Simulation summary

At the r2SCAN meta-GGA level, MoN3Th2 (015) (No. 71) shows a surface energy σ of 1.7 J/m2.
At the r2SCAN+rVV10 level, the (11-20) surface of BaScSi3 (P6/mmm) shows a surface energy σ of 0.8 J/m2.
At the r2SCAN meta-GGA level, the (10-17) surface of SrThB4C2 (R-3m) shows a surface energy σ of 1.3 J/m2.
According to r2SCAN meta-GGA, hexagonal GaMnPt (10-12) has a surface energy σ of 1.3 J/m2.
According to r2SCAN meta-GGA, Al2As4GeZn (103) (No. 121) has a surface energy σ of 0.9 J/m2.
According to r2SCAN meta-GGA, Cu2HgLi2S8SiSnZn (110) (No. 3) has a surface energy σ of 0.5 J/m2.
At the r2SCAN+rVV10 level, CuInSTe (102) (No. 24) shows a surface energy σ of 0.5 J/m2.
According to r2SCAN+rVV10, the (100) surface of Cu2SiTe3 (Cc) (remark: may be polar) has a surface energy σ of 0.5 J/m2.
According to r2SCAN+rVV10, C9Cs4O6Zr12 (0001) (No. 147) has a surface energy σ of 0.1 J/m2.
At the r2SCAN meta-GGA level, Cu2GeSe4Sr (211) (No. 40) (remark: may be polar) shows a surface energy σ of 0.5 J/m2.
At the r2SCAN meta-GGA level, GeMg23N16 (001) (No. 1) shows a surface energy σ of 1.3 J/m2.
According to r2SCAN meta-GGA, the (10-10) surface of CaAl2SiC3 (P63mc) has a surface energy σ of 1.6 J/m2.